{"compound": "N vacancy with added H near the interface of SiO2 on the polar faces of GaN", "system": "1.3 Å into the GaN from its (0001) gallium-face interface with SiO2 (interface 1)", "method": "TASK", "remark": "one site in one model; a metastable level in HSE06; the passivant doesn't stay bonded at the defect; includes a wider rearrangement of the stack; the same calculation in HSE06 missed its lab check", "thermodynamic charge transition level ε(-1/-2) referenced to the GaN valence band maximum [eV]": 2.62}